clean InN(0001)-2×2 with In adatoms, neutral As atom on N's site, 1.30 nm² cell by r2SCAN+rVV10 => average As–host bond length for As in the second atomic layer 2.58 angstrom, average bond length between an As atom in the sixth atomic layer and its host neighbors 2.49 angstrom